Q: What does ωB97X-D3(BJ) give for the gas-phase oxidative addition Rh(EtCp) + PH3 → RhH(EtCp)(PH2)?
A: The Hirshfeld partial charge on Rh in the reaction product is 0.21 e.

Task: estimate the ωB97X-D3(BJ) result for the gas-phase oxidative addition Rh(EtCp) + H2S → RhH(EtCp)(SH).
Answer: Hirshfeld partial charge on Rh in the reaction product 0.25 e

Q: What does ωB97X-D3(BJ) give for vapor-phase SiHCl insertion into a bond of RhCl(CO)2 producing Rh(SiHCl2)(CO)2 (remark: an atom bridges the metal and another atom in the product)?
A: The Hirshfeld partial charge on Rh in the reaction product is 0.06 e and the Hirshfeld partial charge on Si in the reaction product is 0.20 e.

Q: What does ωB97X-D3(BJ) give for Rh(CH2CHCH2)(CO)2 + CH3OH → RhH(CH2CHCH2)(CH3O)(CO)2 (gas phase, oxidative addition) (remark: the path may end in a higher isomer of the product)?
A: The Hirshfeld partial charge on Rh in the reaction product is 0.36 e.

Q: What does ωB97X-D3(BJ) give for Rh(CH2CHCH2)(CO)2 + HBr → RhH(CH2CHCH2)Br(CO)2 (gas phase, oxidative addition) (remark: the path may end in a higher isomer of the product)?
A: The Hirshfeld partial charge on Rh in the reaction product is 0.31 e.